Within DFT (LDA), Mg6S3SeTe2 (Pmm2) is found to have an E<sub>f</sub> of -1.15 eV/atom. Mo3Cr3Pb2 (R32) was studied in DFT-PBEsol, where its E<sub>f</sub> equals 0.52 eV/atom. Within DFT (r2SCAN), PtBaSb (No. 187) is found to have an E<sub>f</sub> of -1.09 eV/atom. Within PW91, GeSi3O8 (P321) (P321 order with 12% unlike pairs) (remark: doubtful: it includes the strain energy of another functional's geometry) is found to have an E<sub>f</sub> of -2.44 eV/atom. Sb<sub>3</sub>AgSn (No. 8) was studied in SCAN (remark: doubtful: it includes the strain energy of another functional's geometry), where its E<sub>f</sub> equals 0.22 eV/atom. RhW (No. 123) was studied in DFT (r2SCAN), where its E<sub>f</sub> equals -0.15 eV/atom. Co4GeSi3 (R3) was studied in DFT (LDA) (remark: doubtful: it includes the strain energy of another functional's geometry), where its E<sub>f</sub> equals -0.63 eV/atom. Within DFT-PBEsol, Al3P2As (Imm2) is found to have an E<sub>f</sub> of -0.52 eV/atom. beta-copper monobromide was studied in PBE+D3(BJ), where its E<sub>f</sub> equals -0.32 eV/atom. Measurements on CuBr (F-43m) find a formation enthalpy of -104.6 kJ/mol (298 K). InGaP2 (P3m1) was studied in DFT (r2SCAN), where its E<sub>f</sub> equals -0.40 eV/atom. GeSe (P63/mmc) was studied in MACE-MPA-0 (machine-learned potential) (remark: doubtful: it includes the strain energy of another functional's geometry), where its E<sub>f</sub> equals -0.19 eV/atom. When GeSe (Pnma) is measured, the formation enthalpy is -50.3 kJ/mol (298.15 K, fluorine combustion calorimetry). Al<sub>5</sub>PAs<sub>2</sub>Sb<sub>2</sub> (No. 160) was studied in DFT-PBEsol, where its E<sub>f</sub> equals -0.28 eV/atom.